## LaMoGeN (space group P4/nmm)
PBEsol results
ρ_calc: 7.750 g cm⁻³
average distance from each atom to its closest neighbor: 2.181 Å
a-axis lattice constant: 3.856 Å
cell parameter along the c axis: 9.264 Å
average distance from the Mo site to its 4 nearest neighbors: 2.559 Å